Task: estimate the r²SCAN result for NaMn(SeO4)2 (C2/m).
Answer: calculated band gap 1.1 eV

Q: What does r²SCAN give for potassium lutetium tungstate (C2/c)?
A: The calculated band gap is 4.0 eV.

Task: estimate the r²SCAN result for La2NCl3 (Ibam).
Answer: calculated band gap 3.8 eV

Q: What does r²SCAN+rVV10 give for Mo3Te2Se4 (P-6m2)?
A: The calculated band gap is 0.6 eV.

Q: What does r²SCAN give for Sr2PtTiO6 (I4/m)?
A: The calculated band gap is 1.4 eV.

Task: estimate the r²SCAN result for Nd2MgSnO6 (P21/c) (remark: 4f levels left out).
Answer: calculated band gap 4.9 eV

Task: estimate the r²SCAN result for Al4As2O9 (Pbam).
Answer: calculated band gap 4.3 eV

Q: What does r²SCAN give for pyrite-type SiN2?
A: The calculated band gap is 5.8 eV.

Q: What does r²SCAN give for α-calcium zinc phosphate?
A: The calculated band gap is 4.6 eV.

Task: estimate the r²SCAN+U result for MgNiTi2O6 (R3).
Answer: calculated band gap 3.5 eV

Q: What does r²SCAN give for ordered CuAlTe0.5Se1.5 (C2)?
A: The calculated band gap is 1.4 eV.

Q: What does r²SCAN give for GdPdSb2 (P4/nmm)?
A: The calculated band gap is 0.0 eV.

Q: What does r²SCAN give for MgZn2As2 (P-3m1)?
A: The calculated band gap is 0.5 eV.

Task: estimate the r²SCAN result for Pr2TiO5 (Pnma) (remark: 4f levels left out).
Answer: calculated band gap 3.9 eV

Q: What does r²SCAN+rVV10 give for ordered CdSe0.25S0.75 (Pmn21)?
A: The calculated band gap is 1.5 eV.

Q: What does r²SCAN give for cesium oxotetrafluorovanadate(V) (Pnma)?
A: The calculated band gap is 3.9 eV.